Computed values

AlSb (space group F-43m), intrinsic stacking fault on (111), repeated every 50 Å; TASK on r²SCAN geometries (remark: not checked against measurements; a shift away from the gap comes only from the repetition); calculated narrowing of the energy gap Eg 0.009 eV; ΔE_VBM (E_VBM minus that of the perfect crystal) 0.023 eV; E_CBM − E_CBM(perfect crystal) 0.014 eV
SiC (space group P63mc), stacking fault (4,1) on (0001), 4H polytype, Zhdanov numbers counted towards the Si face, repeated every 53 Å; HSE06 on r²SCAN geometries (remark: may be wrong, to judge by measurements); calculated narrowing of the energy gap Eg 0.454 eV; ΔE_VBM (E_VBM minus that of the perfect crystal) 0.000 eV; E_CBM − E_CBM(perfect crystal) -0.454 eV